## YMg(111) (Pm3̄m) contact on B₆O(0001) (R3̄m)
r²SCAN+rVV10 with HSE06 band edges results
remark: this method failed a lab check: a barrier's change between two metals on one substrate
electron barrier: -0.25 eV
hole barrier: 3.06 eV